Compound & Space group & System & Theory & Remark & Result \\
\hline
HgCdCs4Te4 & I222, #23 & - & MACE-MPA-0+D3(BJ) (machine-learned potential) & - & average volume per atom 45.0 Å³/atom \\
NiSrGe2(100) & Cmmm, #65 & 8.3 Å thin film & HSEsol & doubtful: it includes the strain energy of another functional's geometry & surface energy γ 1.03 J/m² \\
Ba2SrCa & R3m & (11-20) surface, 8.3 Å film & hybrid DFT (HSE06) & - & work function 2.39 eV \\
ScGe2 (scandium digermanide) & C2/c, #15 & Ge-site Si (Si_Ge) (site 2 of 3), 1 out of 32 & DFT (r2SCAN) & - & D(E) averaged from about 0.4 eV below to about 0.4 eV above EF 0.382 states/eV per atom \\